r²SCAN+rVV10//PBE0-D3(BJ) predicts that the gas-phase reaction NHCHCHNH → NHCHCHN + H has a ΔrH(298 K) of 362.8 kJ mol⁻¹.

LAK on r²SCAN geometries gives a Zn atom (bonded to 4 O; 3.74 Å from the defect) at an O vacancy (charge +2; the missing O was bonded to 1 In and 3 Zn; nearest metals Zn at 1.9 Å, In at 2.1 Å, Zn at 2.2 Å, Zn at 3.1 Å and Zn at 3.2 Å) in amorphous indium zinc oxide with an atomic In:Zn ratio of 1:1 (remark: such values missed their lab check; a learned potential made the glass) a ⁶⁷Zn C_Q of -15.4 MHz.